{"compound": "amorphous SiO2 surface model (OH coverage = 4.1 nm⁻²)", "system": "band of the skeletal bend at Si bonded to C and three O (mixed with the symmetric Si-O stretch of O bonded to two Si; the higher in wavenumber of 2 such; one mode per cell) at the reacting site after the step O-H* + SiPh(OMe)3 → O-SiPh(OMe)2* + MeOH, 1.5 nm² cell", "method": "rev-vdW-DF2", "remark": "such values missed their lab check in r2SCAN+rVV10; one small patch, and a learned potential made the glass; the product may have lower forms; less sure, as it couples to atoms that were held", "ω_harm [cm^-1]": 746}